LiScSi2O6 clinopyroxene in C2/c, No. 15 by DD-r2SCANH → energy by which the lowest direct gap exceeds the band gap with the DD-r2SCANH functional 0.14 eV
CuAuAl2O4 in P-6m2, No. 187 by DD-r2SCANH with spin-orbit coupling → energy by which the lowest direct gap exceeds the band gap with the DD-r2SCANH functional 0.51 eV
AlSiCN in P3m1, No. 156 by DD-r2SCANH → energy by which the lowest direct gap exceeds the band gap with the DD-r2SCANH functional 0.99 eV
Cu2CdSiTeSe3 in Cm, No. 8 by DD-r2SCANH with spin-orbit coupling → energy by which the lowest direct gap exceeds the band gap with the DD-r2SCANH functional 0.00 eV
Rb3YF6 in I4/mmm, No. 139 by DD-r2SCANH with spin-orbit coupling → energy by which the lowest direct gap exceeds the band gap with the DD-r2SCANH functional 0.00 eV
GaAl4Sb5 in Imm2 by DD-r2SCANH with spin-orbit coupling → energy by which the lowest direct gap exceeds the band gap with the DD-r2SCANH functional 0.30 eV
chalcopyrite MgSiAs2 in I-42d, No. 122 by DD-r2SCANH with spin-orbit coupling → energy by which the lowest direct gap exceeds the band gap with the DD-r2SCANH functional 0.00 eV
Na5P3O10 in C2/c, No. 15 by DD-r2SCANH → energy by which the lowest direct gap exceeds the band gap with the DD-r2SCANH functional 0.15 eV
6H-Ba3ZnSb2O9 by DD-r2SCANH with spin-orbit coupling → energy by which the lowest direct gap exceeds the band gap with the DD-r2SCANH functional 0.00 eV
monazite-type CaSO4 by DD-r2SCANH → energy by which the lowest direct gap exceeds the band gap with the DD-r2SCANH functional 0.00 eV
TlAs3O8 in P-3, No. 147 by DD-r2SCANH with spin-orbit coupling → energy by which the lowest direct gap exceeds the band gap with the DD-r2SCANH functional 1.07 eV
BaGeTeO6 in P312, No. 149 by DD-r2SCANH with spin-orbit coupling → energy by which the lowest direct gap exceeds the band gap with the DD-r2SCANH functional 0.15 eV
zinc-blende ZnS in F-43m by DD-r2SCANH with spin-orbit coupling → energy by which the lowest direct gap exceeds the band gap with the DD-r2SCANH functional 0.00 eV
ThTaN3 in Pnma, No. 62 by DD-r2SCANH with spin-orbit coupling → energy by which the lowest direct gap exceeds the band gap with the DD-r2SCANH functional 0.00 eV
SrAl2Sb2O7 in R32, No. 155 by DD-r2SCANH with spin-orbit coupling → energy by which the lowest direct gap exceeds the band gap with the DD-r2SCANH functional 0.38 eV
HgCdO2 in C2/m, No. 12 by DD-r2SCANH with spin-orbit coupling → energy by which the lowest direct gap exceeds the band gap with the DD-r2SCANH functional 0.02 eV
Ca11Al14O32 in C2, No. 5 by DD-r2SCANH → energy by which the lowest direct gap exceeds the band gap with the DD-r2SCANH functional 0.00 eV
Ba2Ge5Si3O18 in P-6 by DD-r2SCANH with spin-orbit coupling → energy by which the lowest direct gap exceeds the band gap with the DD-r2SCANH functional 0.20 eV
CdGa4As4Se in R3m, No. 160 by DD-r2SCANH with spin-orbit coupling → energy by which the lowest direct gap exceeds the band gap with the DD-r2SCANH functional 0.00 eV
Nb3SeI3Br4 in P3m1 by DD-r2SCANH with spin-orbit coupling → energy by which the lowest direct gap exceeds the band gap with the DD-r2SCANH functional 0.00 eV
kesterite Ag2ZnSiSe4 by DD-r2SCANH with spin-orbit coupling → energy by which the lowest direct gap exceeds the band gap with the DD-r2SCANH functional 0.00 eV
CuCd2InS4 in I-42m, No. 121 by DD-r2SCANH with spin-orbit coupling → energy by which the lowest direct gap exceeds the band gap with the DD-r2SCANH functional 0.00 eV
AgHg2AlS4 in I-42m, No. 121 by DD-r2SCANH with spin-orbit coupling → energy by which the lowest direct gap exceeds the band gap with the DD-r2SCANH functional 0.04 eV
InGaAl2O6 in C2/c by DD-r2SCANH with spin-orbit coupling → energy by which the lowest direct gap exceeds the band gap with the DD-r2SCANH functional 0.00 eV